Calculated properties

Within r2SCAN on r2SCAN+rVV10 geometries, a C atom (in C3H10N, which has no bond to the surface; bonded to 3 H and N) of reacted HNEtMe (turned into C3H10N (with H from the slab, with no bond to the surface)) on OH-terminated α-cristobalite SiO2(101) bearing 4.9 single Si–OH groups per square nanometer (adsorbed at a surface density of 0.61 × 10¹⁴ per cm²) (remark: other products may be lower) is found to have a Bader atomic charge q(C) in the electronic ground state of 0.34 e, a Bader charge on core-ionised C, counting the hole's positive charge of -0.78 e and a Bader electron gain ΔN of the adsorbate in response to core ionization (overestimates the transferred charge) of 0.08.